Computed values

DFT-PBEsol gives Sr$_{2}$La$_{4}$Sn$_{3}$O$_{2}$ (I4/mmm, no. 139) a computed band gap of 0.00 eV.
DFT-PBEsol gives RbKCd$_{2}$As$_{2}$ (P$\bar{3}$m1, no. 164) a min. optical phonon freq. at Γ (imag. as negative) of 38.84 cm^-1.
PET-OMat-S (machine-learned potential) gives Cu$_{2}$AlS$_{3}$ (Cm, no. 8) a cell volume per atom of 18.5 Å³ per atom.
HSE06+D3(BJ) predicts that a neutral Te vacancy defect (VTe) in TeOSe (P2$_{1}$/m, no. 11) (pure-element reservoirs, 24-atom supercell) (remark: doubtful: it includes the strain energy of another functional's geometry) has a formation energy of 2.89 eV.
DFT-r2SCAN predicts that a neutral Al-on-Ir antisite in MoIr2Al8 (Immm) (44-atom cell, from the pure elements) has a formation energy of 4.44 eV.
In the lab, NaReO4 (I41/a) shows a = 5.362, c = 11.718 Å (scheelite) and a density of 5.24 g/cm³. DFT-r2SCAN gives scheelite-type sodium perrhenate a lattice constant a of 5.335 angstrom, a lattice parameter c of 11.58 angstrom, a mass density of 5.506 g/cm³, a mean nearest-neighbour (NN) spacing of 1.870 angstrom and a shortest interatomic distance of 1.745 angstrom.
DFT-r2SCAN gives a substitutional Si impurity at the Ge site (SiGe) in Ni$_{9}$Ge$_{2}$As (P4/mmm, no. 123) (sublattice concentration 1/8) a lattice constant a of 3.531 angstrom, a lattice parameter c of 10.60 angstrom, an average nearest-neighbor distance at the 12-coordinate dopant site of 2.467 angstrom and a volumetric strain based on volume per atom of -0.465 %.
HSE03 predicts that CaY3Zr2N6 (C2/m) has a D(E) averaged from about 0.4 eV below to about 0.4 eV above E$_{F}$ of 0.131 states/eV per atom.
DFT-r2SCAN gives a substitutional Pt impurity at the Cu site (PtCu) (site 3 of 4) in NiCu$_{3}$ (R$\bar{3}$m, no. 166) (dopant: Pt, 16.7%) a lattice constant a of 2.581 angstrom, a lattice parameter c of 49.36 angstrom, an average nearest-neighbor distance at the 12-coordinate dopant site of 2.634 angstrom and a volumetric strain based on volume per atom of 6.619 %.
r²SCAN+D3(BJ)-ATM gives K$_{3}$ScTa$_{2}$O$_{9}$ (P$\bar{3}$m1, no. 164) an enthalpy of formation of -2.70 eV atom⁻¹.
DFT-PBEsol predicts that CaIn2Te4 (I422) has an enthalpy of formation of -0.61 eV atom⁻¹.
DFT-r2SCAN predicts that a neutral O vacancy defect (VO) (site 2 of 4) in NiAsO$_{2}$ (P1, no. 1) (32 atoms per supercell) (remark: not the ground state; doubtful: the result may have an error that comes from the set-up or the analysis) has an average outward displacement of the defect's nearest neighbors of -0.237 angstrom.
SOGGA gives Sb substituting for Te (site 1 of 2) in BaIn2Te4 (Cccm) (1 in 16) a total spin magnetic moment of the cell of 1.003 μB and a largest atomic spin magnetic moment of 0.263 μB.
DFT-r2SCAN predicts that a neutral Zr antisite on the Ni site (ZrNi) (site 2 of 4) in ZrNi$_{8}$Zn$_{3}$ (P3m1, no. 156) (pure-element reservoirs, 36-atom supercell) has a formation energy of -0.58 eV.
DFT-PBEsol predicts that a substitutional Al impurity at the Cr site (AlCr) in NbWCrN$_{3}$ (Cm, no. 8) (sublattice concentration 1/4) has a substitutional energy of -0.75 eV.
DFT-r2SCAN gives Bi substituting for Si in SiO2 (I-42d) (1 in 16) a lattice constant a of 4.995 angstrom, a lattice parameter c of 7.387 angstrom, an average nearest-neighbor distance at the 4-coordinate dopant site of 2.096 angstrom and a volumetric strain based on volume per atom of 2.889 %.